With PBEsol+D3, we obtain for HgCd₃MgSeTe₄ in P1 a V/N of 32 Å3/atom.